| compound | symmetry | functional | result | experiment |
|---|---|---|---|---|
| TlSn2Br5 | I4/mcm, tetragonal | r2SCAN and r2SCAN+rVV10 | optical permittivity ε_opt 5.66; index of refraction (n) 2.38; linear birefringence 0.220; sub-bandgap reflectance 0.166; electronic part of the polarisability (αel) 35.6 Å³ per formula unit; max. polar LO freq. 184 cm⁻¹ | - |
| Ta2Co2AlSb | I-42d, tetragonal | r²SCAN | optical permittivity ε_opt 19.5; lattice contribution to the permittivity ε_latt 10.2; index of refraction (n) 4.42; linear birefringence 0.011; sub-bandgap reflectance 0.398; electronic part of the polarisability (αel) 20.2 Å³ per formula unit | - |
| NiFeO3 | R3, rhombohedral | HSE | optical permittivity ε_opt 9.72; index of refraction (n) 3.12; linear birefringence 0.146; sub-bandgap reflectance 0.264; electronic part of the polarisability (αel) 8.60 Å³ per formula unit | - |
| MnGa2F6 | C2/c, monoclinic | HSE | optical permittivity ε_opt 2.32; index of refraction (n) 1.52; linear birefringence 0.055; sub-bandgap reflectance 0.043; electronic part of the polarisability (αel) 9.83 Å³ per formula unit | - |
| La3SnO6 | R-3, rhombohedral | HSE | optical permittivity ε_opt 4.03; index of refraction (n) 2.01; linear birefringence 0.038; sub-bandgap reflectance 0.112; electronic part of the polarisability (αel) 21.0 Å³ per formula unit | - |
| orthorhombic Pr2SiO4Te | - | r²SCAN | optical permittivity ε_opt 5.60; lattice contribution to the permittivity ε_latt 14.8; index of refraction (n) 2.37; linear birefringence 0.035; sub-bandgap reflectance 0.165; electronic part of the polarisability (αel) 19.0 Å³ per formula unit | - |
| ZrSnO4 | C2/c, monoclinic | r²SCAN | optical permittivity ε_opt 4.70; lattice contribution to the permittivity ε_latt 16.8; index of refraction (n) 2.17; linear birefringence 0.097; sub-bandgap reflectance 0.136; electronic part of the polarisability (αel) 9.07 Å³ per formula unit | - |
| Rb2TiSi6O15 | Cc, monoclinic | r²SCAN | optical permittivity ε_opt 2.64; lattice contribution to the permittivity ε_latt 4.80; index of refraction (n) 1.62; linear birefringence 0.029; sub-bandgap reflectance 0.057; electronic part of the polarisability (αel) 28.9 Å³ per formula unit | - |
| La4MnOS6 | P63mc, hexagonal | r2SCAN and HSE06 | optical permittivity ε_opt 6.31; lattice contribution to the permittivity ε_latt 15.6; index of refraction (n) 2.51; linear birefringence 0.023; sub-bandgap reflectance 0.185; electronic part of the polarisability (αel) 41.0 Å³ per formula unit | - |
| MgAlON | Pca21, orthorhombic | r²SCAN | optical permittivity ε_opt 3.49; lattice contribution to the permittivity ε_latt 3.57; index of refraction (n) 1.87; linear birefringence 0.067; sub-bandgap reflectance 0.092; electronic part of the polarisability (αel) 4.81 Å³ per formula unit | - |
| benitoite-type TlGe3TaO9 | - | r²SCAN | optical permittivity ε_opt 3.38; lattice contribution to the permittivity ε_latt 9.75; index of refraction (n) 1.84; linear birefringence 0.021; sub-bandgap reflectance 0.087; electronic part of the polarisability (αel) 23.2 Å³ per formula unit | - |
| Mg3InGaO6 | R3m, rhombohedral | HSE | optical permittivity ε_opt 3.19; index of refraction (n) 1.79; linear birefringence 0.052; sub-bandgap reflectance 0.079; electronic part of the polarisability (αel) 13.0 Å³ per formula unit | - |
| β-HgCrO4 | - | r²SCAN | optical permittivity ε_opt 4.66; lattice contribution to the permittivity ε_latt 5.71; index of refraction (n) 2.16; linear birefringence 0.200; sub-bandgap reflectance 0.135; electronic part of the polarisability (αel) 11.8 Å³ per formula unit | - |
| gamma-SeO2 | - | r2SCAN and r2SCAN+rVV10 | optical permittivity ε_opt 3.98; lattice contribution to the permittivity ε_latt 6.27; index of refraction (n) 1.99; linear birefringence 0.334; sub-bandgap reflectance 0.110; electronic part of the polarisability (αel) 4.96 Å³ per formula unit | SeO2 (P42/mbc): refractive index 1.76 (at 589 nm), size of the birefringence 0.03 (at 589 nm) |
| AgFeSi2O6 | C2/c | HSE | optical permittivity ε_opt 3.56; index of refraction (n) 1.89; linear birefringence 0.036; sub-bandgap reflectance 0.094; electronic part of the polarisability (αel) 12.2 Å³ per formula unit | - |
| AgBi(SO4)2 | R-3 | HSE | optical permittivity ε_opt 3.31; index of refraction (n) 1.82; linear birefringence 0.021; sub-bandgap reflectance 0.085; electronic part of the polarisability (αel) 16.2 Å³ per formula unit | - |